Simulation summary

Task: estimate the r²SCAN+rVV10 result for RbSnICl2 (P21/m).
Answer: Rb-site Vzz 1.18 ×10²¹ V/m², Rb quadrupolar asymmetry parameter ηQ 0.50, Rb quadrupolar coupling magnitude 3.82 MHz, position of the highest-frequency peak in the rubidium NQR spectrum 1.99 MHz, Sn-site Vzz -15.2 ×10²¹ V/m² and Sn quadrupolar asymmetry parameter ηQ 0.14

Task: estimate the r²SCAN result for Ca2PdPt3Zn4 (#115).
Answer: DOS at the Fermi level 0.32 per eV per atom

Q: What does r²SCAN give for HfZrAs2 (P-6m2)?
A: The first-neighbor distance r(Hf–As) is 2.65 Å and the first-neighbor distance r(Zr–As) is 2.68 Å.

Q: What does HSE give for LiCrSi2O6 (#15)?
A: The calculated Eg is 5.3 eV.